- HfZr3Co4Ni4Zn4 (space group P-43m): LDA (remark: doubtful: it includes the strain energy of another functional's geometry) ΔH_mix relative to ZrCoNiZn (F-43m) and HfCoNiZn (F-43m) 0.242 meV atom⁻¹